DFT results

rev-vdW-DF2 predicts that W substituting for Ni at the coincidence interface of NiAl(110) with two sheets of graphene (one solute atom per 1.04 nm², matched at 9:20 surface cells, rotated by 30°, graphene strained by 0.8% and -1.2%) (remark: the same calculation in r2SCAN missed its lab check; an idealized interface, with no sites tried inside the graphene) has a Rice-Wang change in cleavage work per impurity atom (negative when embrittling), impurity left on the NiAl side of the cleaved interface of 0.05 eV.